crystal	symmetry	case	method	work function [eV]
orthorhombic Nb$_3$MoRu$_2$(100) slab	Cmmm	thickness t = 8.9 Å	LDA	4.40
WTiO$_4$	-	film with its surfaces parallel to the (110) planes, ~7 Å thick ({100} of the parent tetragonal lattice), outermost O replaced by Te	PBEsol	4.59